| formula | case | theory | remark | projectile nearest-neighbour distance after 24.4 fs [Å] | projectile nearest-neighbour distance after 33.5 fs [Å] | projectile nearest-neighbour distance after 91.1 fs [Å] | projectile nearest-neighbour distance after 193.7 fs [Å] | projectile nearest-neighbour distance after 244.7 fs [Å] | projectile nearest-neighbour distance after 307.7 fs [Å] |
|---|---|---|---|---|---|---|---|---|---|
| pristine Si(100) in the p(2×2) asymmetric-dimer structure | one impact of a neutral 50 eV Ar atom, incident along the normal, on a line that passes 1.31 Å from Si 0.7 Å below the top and 0.90 Å from Si 1.4 Å below the top, slab at 0 K, depths below the host's highest atom, negative above it | r2SCAN molecular dynamics | one trajectory, not a mean | 1.46 | 2.13 | 2.52 | 3.19 | 2.93 | 3.99 |